r²SCAN+rVV10 run on TeS2O8 in C2/m, #12 finished: volume = 13.3 Å³ per atom